compound & system & functional & remark & result \\
\hline
a-SiO2 with a surface OH coverage of 4.1 per nm² & reaction [C8H17O3P]H* + RuO4 → [C8H17O3P]ORuO2(OH)* at a full inhibitor layer of octylphosphonic acid (bound by OctPO3H2 + OH* → PC8H18O3* + H2O; 4.1 per nm²), less one molecule per cell,, 1.45 nm² of surface per supercell & optB88-vdW//r2SCAN+rVV10 & not checked against measurements; an unconfirmed saddle; one patch of a glass that a learned potential made; the reference layer relaxed to a lower form; the slab has a lower form & saddle-point energy relative to the isolated reactants 0.68 eV; surface reaction barrier starting from the adsorbed state 1.27 eV \\
bare Ru(0001) & reaction Hf(NMe2)4 → C8H23HfN4* + H* (by C-H scission; Hf(NMe2)4 = tetrakis(dimethylamido)hafnium) at a full inhibitor layer of ethanethiol (bound by EtSH → C2H5S* + ½ H2; 6.3 per nm²), less one molecule per cell,, 1.57 nm² cell & rev-vdW-DF2//r2SCAN+rVV10 & not checked against measurements & saddle-point energy relative to the isolated reactants 1.34 eV; surface reaction barrier starting from the adsorbed state 1.89 eV; shift of the transition-state energy by the inhibitor, inhibited less uninhibited surface, each at its best site 4.18 eV \\
bare (110) face of tungsten & reaction Mo(CO)6 → Mo(CO)5* + CO* at a full inhibitor layer of 1-hexyne (bound by BuCCH → C6H9* + ½ H2; 5.4 per nm²), less one molecule per cell,, 1.48 nm² of surface per supercell & rev-vdW-DF2//r2SCAN+rVV10 & not checked against measurements; a structure isn't fully relaxed; other bonds change too; the top may be a constrained point on the way into the layer; the true top may be higher & saddle-point energy relative to the isolated reactants 1.74 eV; shift of the transition-state energy by the inhibitor, inhibited less uninhibited surface, each at its best site 6.58 eV \\
a-Si3N4 with 4.3 NH2/nm² and 4.3 NH/nm² & reaction [C11H19O2]* + MoO2Cl2 → Cl* + [C11H19O2]MoO2Cl at a full inhibitor layer of 2,2,6,6-tetramethyl-3,5-heptanedione (enol) (bound by Hthd + NH2* → C11H19O2* + NH3; 1.7 per nm²), 1.16 nm² of surface per supercell & r2SCAN+rVV10 & not checked against measurements; from a constrained structure, not a true saddle; its edge-sharing tetrahedra may be unusually reactive; one patch of a glass that a learned potential made; the slab has a lower form & saddle-point energy relative to the isolated reactants 2.86 eV; surface reaction barrier starting from the adsorbed state 3.27 eV \\
a-Al2O3 with a surface OH coverage of 7.2 per nm² & reaction [C2H3O2]* + MoF6 → F* + [C2H3O2]MoF5* at a full inhibitor layer of acetic acid (bound by AcOH + OH* → C2H3O2* + H2O; 5.4 per nm²), 1.11 nm² of surface per supercell & HSE06-D3(BJ)//r2SCAN+rVV10 & not checked against measurements; from a constrained structure, not a true saddle; one patch of a glass that a learned potential made; the constraint may raise the top; the reference layer relaxed to a lower form; the slab has a lower form & saddle-point energy relative to the isolated reactants 2.21 eV; surface reaction barrier starting from the adsorbed state 2.59 eV \\